Computed values

With MACE-MPA-0 (machine-learned potential), we obtain for a neutral vacant N site (site 2 of 5) in GaIn₂Sc₂N₅ [Cm, No. 8] (30-atom cell, from the pure elements) a formation energy of 1.75 eV.

With PET-OMat-S (machine-learned potential), we obtain for a neutral vacant Zn site in ZnMg₃Se₄ [R3̄m, No. 166] (32-atom cell, from the pure elements) a formation energy of 2.25 eV.

With r2SCAN, we obtain for a neutral vacant Zr site in Ti₃ZrSi₄ [Cmc2₁, No. 36] (32-atom cell, from the pure elements) a formation energy of 3.59 eV.

With r²SCAN+D3(BJ)-ATM, we obtain for a neutral vacant In site in Ga₃InSe₄ [P2₁/m, No. 11] (32-atom cell, from the pure elements) (remark: doubtful: it includes the strain energy of another functional's geometry) a formation energy of 2.60 eV.

With r2SCAN, we obtain for a neutral Ga vacancy in ZnGaPS [R3m] (28-atom cell, from the pure elements) a formation energy of 4.77 eV.

Calculations on neutral Hf on the Zr site in ZrHfO₃S [Pmm2, No. 25] (24-atom cell, from the pure elements) with MACE-MPA-0 (machine-learned potential) yield a formation energy of -0.49 eV.

With PET-OMat-S (machine-learned potential), we obtain for a neutral vacant Ge site in RhGe [Pnma, No. 62] (32-atom cell, Ge-rich) a formation energy of 2.65 eV.

Calculations on a neutral H interstitial defect in NiBrI [R3m, No. 160] (24-atom cell, from the pure elements) with PET-OMat-S+D3(BJ) (machine-learned potential) yield a formation energy of 0.58 eV.

Calculations on a neutral vacant As site in Al₂AsP [P4̄m2, No. 115] (32-atom cell, from the pure elements) with r2SCAN (remark: doubtful: it includes the strain energy of another functional's geometry) yield a formation energy of 4.57 eV.

With LDA, we obtain for a neutral vacant N site (next to 1 P) in TiPN₃ [Amm2, No. 38] (30-atom cell, from the pure elements) (remark: doubtful: it includes the strain energy of another functional's geometry) a formation energy of 2.41 eV.

Calculations on a neutral vacant Ga site (site 3 of 4) in Ga₄InP₃As₂ [Cm, No. 8] (30-atom cell, from the pure elements) with WC (remark: doubtful: it includes the strain energy of another functional's geometry) yield a formation energy of 3.37 eV.

With PBEsol, we obtain for a neutral native F interstitial in CrF₃ [R3̄c, No. 167] (32-atom cell, Cr-rich) a formation energy of 3.55 eV.